First-principles data

1. CdI2Cl [C2]: DFT-LDA transverse speed of sound in a polycrystal 0.856 km/s, elastic Debye temperature 87.32 K